{"formula": "Co2GeO4", "sg": "No. 166", "xc": "r2SCAN+U", "vibrational Helmholtz free energy at 50 K [meV atom⁻¹]": 68, "vibrational Helmholtz free energy at 100 K [meV atom⁻¹]": 67, "vibrational Helmholtz free energy at 200 K [meV atom⁻¹]": 60, "vibrational Helmholtz free energy at 298 K [meV atom⁻¹]": 45, "vibrational Helmholtz free energy at 600 K [meV atom⁻¹]": -35, "vibrational Helmholtz free energy at 1000 K [meV atom⁻¹]": -198}
{"formula": "ScAs3O9", "sg": "No. 9", "xc": "r²SCAN", "vibrational Helmholtz free energy at 50 K [meV atom⁻¹]": 77, "vibrational Helmholtz free energy at 100 K [meV atom⁻¹]": 75, "vibrational Helmholtz free energy at 200 K [meV atom⁻¹]": 66, "vibrational Helmholtz free energy at 298 K [meV atom⁻¹]": 49, "vibrational Helmholtz free energy at 600 K [meV atom⁻¹]": -36, "vibrational Helmholtz free energy at 1000 K [meV atom⁻¹]": -202}
{"formula": "CaZr(AsO4)2", "sg": "No. 119", "xc": "r²SCAN", "vibrational Helmholtz free energy at 50 K [meV atom⁻¹]": 75, "vibrational Helmholtz free energy at 100 K [meV atom⁻¹]": 74, "vibrational Helmholtz free energy at 200 K [meV atom⁻¹]": 66, "vibrational Helmholtz free energy at 298 K [meV atom⁻¹]": 51, "vibrational Helmholtz free energy at 600 K [meV atom⁻¹]": -29, "vibrational Helmholtz free energy at 1000 K [meV atom⁻¹]": -190}
{"formula": "SrMo2O5(SeO3)2", "sg": "No. 2", "xc": "r2SCAN+rVV10", "vibrational Helmholtz free energy at 50 K [meV atom⁻¹]": 70, "vibrational Helmholtz free energy at 100 K [meV atom⁻¹]": 68, "vibrational Helmholtz free energy at 200 K [meV atom⁻¹]": 58, "vibrational Helmholtz free energy at 298 K [meV atom⁻¹]": 40, "vibrational Helmholtz free energy at 600 K [meV atom⁻¹]": -50, "vibrational Helmholtz free energy at 1000 K [meV atom⁻¹]": -225}